Calculations on BaCuP in P63/mmc (r2SCAN structure) with r²SCAN+SOC + Boltzmann transport with a constant mean free path (remark: not checked against measurements) yield a transverse ordinary magnetoresistance Δρ/ρ<sub>0</sub> (three-axis mean, B × mean free path = 100 T·nm) of 1.5 %, a transverse ordinary magnetoresistance Δρ/ρ<sub>0</sub> (three-axis mean, B × mean free path = 1000 T·nm) of 99 %, an orbital LMR at B × MFP = 100 T nm (mean of three axes) of 0.050 % and an orbital LMR at B × MFP = 1000 T nm (mean of three axes) of 1.4 %.
With PBEsol + Boltzmann transport with a constant mean free path, we obtain for CaPbZn in P6<sub>3</sub>/mmc, No. 194 (r2SCAN structure) (remark: not checked against measurements) a transverse ordinary magnetoresistance Δρ/ρ<sub>0</sub> (three-axis mean, B × mean free path = 100 T·nm) of 4.1 %, a transverse ordinary magnetoresistance Δρ/ρ<sub>0</sub> (three-axis mean, B × mean free path = 1000 T·nm) of 110 %, an orbital LMR at B × MFP = 100 T nm (mean of three axes) of 0.80 % and an orbital LMR at B × MFP = 1000 T nm (mean of three axes) of 11 %.
With PBEsol + Boltzmann transport with a constant mean free path, we obtain for GeILa in P-3m1, No. 164 (r2SCAN structure) (remark: not checked against measurements; without dispersion, so weakly bound layers or chains may lie too far apart) a transverse ordinary magnetoresistance Δρ/ρ<sub>0</sub> (three-axis mean, B × mean free path = 100 T·nm) of 2.0 %, a transverse ordinary magnetoresistance Δρ/ρ<sub>0</sub> (three-axis mean, B × mean free path = 1000 T·nm) of 82 %, an orbital LMR at B × MFP = 100 T nm (mean of three axes) of 1.2 % and an orbital LMR at B × MFP = 1000 T nm (mean of three axes) of 8.5 %.
With LAK + Boltzmann transport with a constant mean free path, we obtain for D023-Ga<sub>3</sub>Zr in I4/mmm, No. 139 (r2SCAN structure) (remark: not checked against measurements) a transverse ordinary magnetoresistance Δρ/ρ<sub>0</sub> (three-axis mean, B × mean free path = 100 T·nm) of 1.2 %, a transverse ordinary magnetoresistance Δρ/ρ<sub>0</sub> (three-axis mean, B × mean free path = 1000 T·nm) of 40 %, an orbital LMR at B × MFP = 100 T nm (mean of three axes) of 0.74 % and an orbital LMR at B × MFP = 1000 T nm (mean of three axes) of 22 %.
Calculations on S<sub>7</sub>Y<sub>5</sub> in C2/m, No. 12 (r2SCAN structure, axes b < c < a) with r²SCAN+SOC + Boltzmann transport with a constant mean free path (remark: not checked against measurements) yield a transverse ordinary magnetoresistance Δρ/ρ<sub>0</sub> (three-axis mean, B × mean free path = 100 T·nm) of 0.86 %, a transverse ordinary magnetoresistance Δρ/ρ<sub>0</sub> (three-axis mean, B × mean free path = 1000 T·nm) of 45 %, an orbital LMR at B × MFP = 100 T nm (mean of three axes) of 0.18 % and an orbital LMR at B × MFP = 1000 T nm (mean of three axes) of 7.5 %.
With r²SCAN+SOC + Boltzmann transport with a constant mean free path, we obtain for HfMoP in P-62m, No. 189 (r2SCAN structure) (remark: not checked against measurements) a transverse ordinary magnetoresistance Δρ/ρ<sub>0</sub> (three-axis mean, B × mean free path = 100 T·nm) of 2.6 %, a transverse ordinary magnetoresistance Δρ/ρ<sub>0</sub> (three-axis mean, B × mean free path = 1000 T·nm) of 67 %, an orbital LMR at B × MFP = 100 T nm (mean of three axes) of 1.6 % and an orbital LMR at B × MFP = 1000 T nm (mean of three axes) of 32 %.
With r²SCAN+SOC + Boltzmann transport with a constant mean free path, we obtain for In<sub>2</sub>LiRu in Fm-3m, No. 225 (r2SCAN structure) (remark: not checked against measurements) a transverse ordinary magnetoresistance Δρ/ρ<sub>0</sub> (three-axis mean, B × mean free path = 100 T·nm) of 0.31 %, a transverse ordinary magnetoresistance Δρ/ρ<sub>0</sub> (three-axis mean, B × mean free path = 1000 T·nm) of 16 %, an orbital LMR at B × MFP = 100 T nm (mean of three axes) of 0.17 % and an orbital LMR at B × MFP = 1000 T nm (mean of three axes) of 7.3 %.
Calculations on Cd<sub>2</sub>Rb<sub>5</sub>Tl<sub>11</sub> in Amm2, No. 38 (r2SCAN structure, axes a < c < b) with r²SCAN+SOC + Boltzmann transport with a constant mean free path (remark: not checked against measurements) yield a transverse ordinary magnetoresistance Δρ/ρ<sub>0</sub> (three-axis mean, B × mean free path = 100 T·nm) of 6.5 %, a transverse ordinary magnetoresistance Δρ/ρ<sub>0</sub> (three-axis mean, B × mean free path = 1000 T·nm) of 120 %, an orbital LMR at B × MFP = 100 T nm (mean of three axes) of 2.3 % and an orbital LMR at B × MFP = 1000 T nm (mean of three axes) of 23 %.
With HSE06 + Boltzmann transport with a constant mean free path, we obtain for La<sub>2</sub>PbZn<sub>5</sub> in Cmcm, No. 63 (r2SCAN structure, axes a < c < b) (remark: not checked against measurements) a transverse ordinary magnetoresistance Δρ/ρ<sub>0</sub> (three-axis mean, B × mean free path = 100 T·nm) of 2.6 %, a transverse ordinary magnetoresistance Δρ/ρ<sub>0</sub> (three-axis mean, B × mean free path = 1000 T·nm) of 70 %, an orbital LMR at B × MFP = 100 T nm (mean of three axes) of 1.5 % and an orbital LMR at B × MFP = 1000 T nm (mean of three axes) of 36 %.
With LAK + Boltzmann transport with a constant mean free path, we obtain for cubic Laves phase LaNi<sub>2</sub> (r2SCAN structure) (remark: not checked against measurements) a transverse ordinary magnetoresistance Δρ/ρ<sub>0</sub> (three-axis mean, B × mean free path = 100 T·nm) of 0.55 %, a transverse ordinary magnetoresistance Δρ/ρ<sub>0</sub> (three-axis mean, B × mean free path = 1000 T·nm) of 34 %, an orbital LMR at B × MFP = 100 T nm (mean of three axes) of 0.11 % and an orbital LMR at B × MFP = 1000 T nm (mean of three axes) of 3.3 %.
With LAK + Boltzmann transport with a constant mean free path, we obtain for AsPb<sub>2</sub>Pd<sub>3</sub> in Cmc2<sub>1</sub>, No. 36 (r2SCAN structure, axes c < b < a) (remark: not checked against measurements) a transverse ordinary magnetoresistance Δρ/ρ<sub>0</sub> (three-axis mean, B × mean free path = 100 T·nm) of 2.0 %, a transverse ordinary magnetoresistance Δρ/ρ<sub>0</sub> (three-axis mean, B × mean free path = 1000 T·nm) of 48 %, an orbital LMR at B × MFP = 100 T nm (mean of three axes) of 0.69 % and an orbital LMR at B × MFP = 1000 T nm (mean of three axes) of 13 %.
With r²SCAN+SOC + Boltzmann transport with a constant mean free path, we obtain for Ge<sub>3</sub>Zr<sub>5</sub> in P6<sub>3</sub>/mcm, No. 193 (r2SCAN structure) (remark: not checked against measurements) a transverse ordinary magnetoresistance Δρ/ρ<sub>0</sub> (three-axis mean, B × mean free path = 100 T·nm) of 1.9 %, a transverse ordinary magnetoresistance Δρ/ρ<sub>0</sub> (three-axis mean, B × mean free path = 1000 T·nm) of 44 %, an orbital LMR at B × MFP = 100 T nm (mean of three axes) of 0.66 % and an orbital LMR at B × MFP = 1000 T nm (mean of three axes) of 12 %.
With r²SCAN+SOC + Boltzmann transport with a constant mean free path, we obtain for NiAs-type RhBi in P63/mmc (r2SCAN structure) (remark: not checked against measurements; the lattice has imaginary phonons at 295 K in one or more functionals) a transverse ordinary magnetoresistance Δρ/ρ<sub>0</sub> (three-axis mean, B × mean free path = 100 T·nm) of 1.0 %, a transverse ordinary magnetoresistance Δρ/ρ<sub>0</sub> (three-axis mean, B × mean free path = 1000 T·nm) of 30 %, an orbital LMR at B × MFP = 100 T nm (mean of three axes) of 0.33 % and an orbital LMR at B × MFP = 1000 T nm (mean of three axes) of 10 %.
With r²SCAN + Boltzmann transport with a constant mean free path, we obtain for CuHf<sub>4</sub>Si<sub>4</sub> in C2/m, No. 12 (r2SCAN structure, axes b < c < a) (remark: not checked against measurements) a transverse ordinary magnetoresistance Δρ/ρ<sub>0</sub> (three-axis mean, B × mean free path = 100 T·nm) of 1.5 %, a transverse ordinary magnetoresistance Δρ/ρ<sub>0</sub> (three-axis mean, B × mean free path = 1000 T·nm) of 45 %, an orbital LMR at B × MFP = 100 T nm (mean of three axes) of 0.94 % and an orbital LMR at B × MFP = 1000 T nm (mean of three axes) of 25 %.
With r²SCAN+SOC + Boltzmann transport with a constant mean free path, we obtain for gamma-N<sub>3</sub>Nb<sub>4</sub> in I4/mmm, No. 139 (r2SCAN structure) (remark: not checked against measurements) a transverse ordinary magnetoresistance Δρ/ρ<sub>0</sub> (three-axis mean, B × mean free path = 100 T·nm) of 0.75 %, a transverse ordinary magnetoresistance Δρ/ρ<sub>0</sub> (three-axis mean, B × mean free path = 1000 T·nm) of 25 %, an orbital LMR at B × MFP = 100 T nm (mean of three axes) of 0.19 % and an orbital LMR at B × MFP = 1000 T nm (mean of three axes) of 4.9 %.
Calculations on LiNi<sub>2</sub>Sn in Fm-3m, No. 225 (r2SCAN structure) with HSE06 + Boltzmann transport with a constant mean free path (remark: not checked against measurements; the lattice has imaginary phonons at 295 K in one or more functionals) yield a transverse ordinary magnetoresistance Δρ/ρ<sub>0</sub> (three-axis mean, B × mean free path = 100 T·nm) of 0.84 %, a transverse ordinary magnetoresistance Δρ/ρ<sub>0</sub> (three-axis mean, B × mean free path = 1000 T·nm) of 20 %, an orbital LMR at B × MFP = 100 T nm (mean of three axes) of 0.13 % and an orbital LMR at B × MFP = 1000 T nm (mean of three axes) of 4.0 %.